First-principles data

compound; space group; system; theory; remark; equilibrium activation energy of diffusion by Ir vacancies, from its most stable site (Ir-rich) [eV]; equilibrium activation energy of diffusion by Ir vacancies, from its most stable site (O-rich) [eV]
IrO2 (iridium dioxide); P4_2/mnm, tetragonal; Al solute, chemical-potential range limited by precipitation of the pure elements or by vacancies forming spontaneously, without other compounds as competing phases; optB86b-vdW on r²SCAN geometries; the same calculation in r2SCAN missed its lab check; 7.60; 4.76